Simulation summary

formula	theory	remark	reaction energy (each species adsorbed separately) [eV]
surface reaction CH3C(CH2)(O)C(CH)CH2* + O* ⟶ CH3C(CH)(O)C(CH)CH2* + OH* on the Ru(10-11) slab	RPBE//rev-vdW-DF2	not checked against measurements	0.74